Simulation summary

Crystal	Space group	System	Method	Remark	Result
C-type dysprosia	-	substitutional copper impurity at the dysprosium site, Wyckoff 8a site with 6 O neighbours, mean distance 2.28 Å, chemical potentials set to the elemental phases	r2SCAN with HSE06 band edges	the guest's 4f shell is frozen; not checked against measurements	formation energy with the Fermi level at midgap 9.01 eV; stable charge state q at midgap E$_F$ -1 e
O vacancy with added N near the SiO$_2$/GaN(1$\bar{1}$00) interface	-	0.7 Å into the a-SiO$_2$ from interface 1	DFT-HSE06	one site in one model; includes a wider rearrangement of the stack; not checked against measurements	passivation reaction energy E$_r$ (products minus reactants) using N$_2$ molecules as the reference, with the Fermi level halfway between the GaN band edges 0.52 eV; ΔE$_{pass}$ for NH$_3$ → 3/2 H$_2$ passivation (exothermic < 0), E$_F$ at midgap of GaN 1.63 eV
Hf at the fcc Cu Σ5 (210)[001] symmetric tilt GB	-	solute concentration at the boundary of 1 atom/0.86 nm²	DFT-PBEsol	the same calculation in r2SCAN missed its lab check	segregation energy at the most stable site, relative to a substitutional site in bulk Cu (negative = favorable segregation) -0.93 eV
indium gallium oxide (amorphous, 1 In per 2 Ga)	-	O atom (bonded to 2 In and 1 Ga; 2.43 Å from the defect) at an O vacancy holding two H (charge 0; as two H on metals; the missing O was bonded to 2 Ga; nearest metals Ga at 1.7 Å, Ga at 1.9 Å, Ga at 2.6 Å, In at 3.4 Å and In at 3.5 Å)	DFT-r2SCAN	not checked against measurements; a learned potential made the glass; includes a lasting rearrangement of the glass; with the core hole its sign may differ	initial-state O 1s core-level shift (CLS) from the mean O binding energy in the defect-free film -0.17 eV; initial-state ΔBE(O 1s) vs. the same atom without the defect 0.17 eV
CH$_3$ adsorbed on the (111) face of rhodium after preadsorption of 1.9 C5H4CH3 groups per nm²	-	1.57 nm² of surface per periodic cell	optB88-vdW//rev-vdW-DF2	the same calculation in rev-vdW-DF2 missed its lab check on clean surfaces; the clean surface's cell may differ in width	change in adsorption energy relative to the clean surface (positive = weaker binding) -0.02 eV
monoclinic hafnium dioxide	#14	Ag$_{\mathrm{i}}$, charge +2, spin 1/2, about Ci symmetry, nucleus: Hf with 7 O at 2.04 to 2.22 Å, 2.99 Å from the atom with the most spin, mean of 2 alike	PBEsol on HSE06 geometries	-	Voronoi spin population of the atom -0.003 electrons
amorphous In-Ga-Zn oxide (In:Ga:Zn = 4:1:1)	-	Ga atom (neighbours O at 1.83, 1.90 and 1.94 Å; nearest metal In at 2.66 Å; 3.15 Å from the defect) with the most spin in its sphere at an O vacancy holding one H (charge 0; as H on metal; the missing O was bonded to 3 In; nearest metals In at 1.9 Å, In at 2.3 Å, In at 2.8 Å, In at 3.1 Å and Ga at 3.1 Å)	DFT-r2SCAN	a learned potential made the glass; the structure isn't a minimum in HSE06; this form is never the stable one in HSE06	l = 0 component of the spin population in the atom's PAW augmentation sphere 0.052 electrons; p contribution to the atom's net spin in its projector augmented-wave (PAW) sphere 0.068 electrons; d contribution to the atomic spin moment inside the PAW sphere 0.024 electrons
rhombohedral molybdenum(IV) sulfide	-	Pt$_{\mathrm{Mo}}$	DD-RSH-CAM	spin-orbit coupling matters here, and is left out; less sure for a partly filled d or f shell	acceptor ionization energy (0/−) 0.55 eV; trap depth E$_c$ − E$_t$ (0/−) 0.77 eV